Calculated properties

Task: estimate the r²SCAN result for a freestanding nanowire (growth direction [21̄1̄0], diameter 0.83 nm) of MoP in P6̄m2 (12 atoms per repeat, as Mo6P6, 300 K, current along the wire) (remark: not checked against measurements; magnetic here, unlike the bulk, perhaps spuriously; functionals differ widely on its moments).
Answer: Sharvin conductance at a Fermi-level offset of -0.2 eV 4.80 G₀, Sharvin conductance at a Fermi-level offset of -0.1 eV 3.20 G₀, Sharvin conductance at a Fermi-level offset of +0.1 eV 4.12 G₀ and Sharvin conductance at a Fermi-level offset of +0.2 eV 3.77 G₀

Task: estimate the GGA-PBEsol result for a freestanding nanowire (growth direction [110], diameter 0.98 nm) of Pt in Fm3̄m (14 atoms per repeat, 300 K, current along the wire) (remark: not checked against measurements).
Answer: Sharvin conductance at a Fermi-level offset of -0.2 eV 14.5 G₀, Sharvin conductance at a Fermi-level offset of -0.1 eV 13.1 G₀, Sharvin conductance at a Fermi-level offset of +0.1 eV 13.4 G₀ and Sharvin conductance at a Fermi-level offset of +0.2 eV 13.2 G₀

Task: estimate the PBEsol on rescaled r2SCAN geometries result for a freestanding nanowire (growth direction [110], diameter 0.79 nm) of Mo in Im3̄m (14 atoms per repeat, 300 K, current along the wire) (remark: not checked against measurements).
Answer: Sharvin conductance at a Fermi-level offset of -0.2 eV 6.88 G₀, Sharvin conductance at a Fermi-level offset of -0.1 eV 7.82 G₀, Sharvin conductance at a Fermi-level offset of +0.1 eV 7.66 G₀ and Sharvin conductance at a Fermi-level offset of +0.2 eV 6.31 G₀

Q: What does PBEsol on rescaled r2SCAN geometries give for a free-standing 0.49 nm diameter [111] nanowire of Nb in Im-3m (3 atoms per repeat, 300 K, current along the wire) (remark: not checked against measurements; functionals differ widely on its moments)?
A: The Sharvin conductance at a Fermi-level offset of -0.2 eV is 3.69 G₀, the Sharvin conductance at a Fermi-level offset of -0.1 eV is 3.13 G₀, the Sharvin conductance at a Fermi-level offset of +0.1 eV is 4.79 G₀ and the Sharvin conductance at a Fermi-level offset of +0.2 eV is 3.32 G₀.